First-principles data

When the etch step (*O)3SiF + H2O(g) → (*O)2SiF(OH) + *OH (H2O breaking the Si-O back bond; biaxially strained by +4%) on single-silanol-terminated (101) surface of α-cristobalite SiO2 with a hydroxyl density of 4.9 nm⁻² (1.76 nm² slab model) is calculated with r²SCAN+rVV10 (remark: not checked against measurements; the reference surface relaxed to a lower form), the energy change on adsorption of the intact reactant (negative if bound) is -0.68 eV, the reaction energy from separated reactants to product is 0.00 eV and the reaction energy from separated reactants to product at the most favorable site found is -0.22 eV.